Al5AsInSb5 [#156], at 3 GPa; B1WC; theoretical band gap Eg 1.50 eV
1T-SSeSn, +3% axial strain in the [11-20] direction; r²SCAN+rVV10; cell volume per atom 25.0 Å^3/atom
Be5Pt [#216], -1.2% equibiaxial strain in (001); HSE12; theoretical minimum vertical band gap 1.188 eV
AlInSSe2 [#9]; DFT-LDA; electron effective mass 0.18 m0